DFT results

| formula | symmetry | method | electron effective mass m* [m₀] |
|---|---|---|---|
| Mg2Bi2O7 (magnesium bismuth oxide) | C2/m | hybrid DFT (HSE06) | 0.29 |